Calculated properties

[RPBE ΔSCF on r2SCAN+rVV10 geometries] pristine ruthenium (0001) substrate, surface Ru atom (bonded to 9 Ru, and to W of the adsorbate; 0.1 Å above the adsorbate-free surface's top heavy atom; one of 2 alike) beside the adsorbed product of the step WF4* → WF3* + F* (earlier: WF6 dissociates at its bond to F, then the fragment gives F to the face), adsorbed at an areal density of 0.99/nm² (remark: its lab check passed, but had no case like this; the product may have lower forms): BE(Ru 3d5/2) relative to the Fermi edge with single-line experimental calibration = 279.71 eV, Ru 3d5/2 chemical shift referenced to the substrate's own Ru 3d5/2 line = -0.29 eV
[LDA on r2SCAN+rVV10 geometries] a free-standing (001) film of 6 cation layers cut from polar orthorhombic (Pca21) ZrO2, polar axis c, with 2 HCl taken up on each face per 27 Å² cell, faces named by its polarization as cut (remark: not checked against measurements; the film left that phase as it relaxed, and what it became depends on the search; sensitive to the arrangement of H): electron potential energy in vacuum outside the positive polar surface minus that outside the negative one = -0.01 eV
[r²SCAN] O-O dimer formed by self-trapped holes (peroxide, defect charge +2) in an amorphous oxide with cation ratio In:Ga:Zn = 1:1:2, charge +2, as a peroxide ion, with O bonded to Ga at 1.95 Å, Zn at 2.15 Å, and O bonded to Ga at 1.98 Å, Zn at 2.16 Å (remark: a learned potential made the glass; the holes would rather be in the valence band): interatomic distance in the O–O bond = 1.499 Å, wavenumber of the highest harmonic normal mode of the defect in a frozen host = 842 cm^-1, avg. Bader charge per atom of that O = -0.73 e
[r2SCAN+rVV10//rev-vdW-DF2] the reaction SiHCl2* → SiHCl* + Cl* on Si-terminated CoSi2(111) (remark: the same calculation in rev-vdW-DF2 missed its lab check): forward barrier Ea,fwd, referenced to the adsorbed reactant = 0.17 eV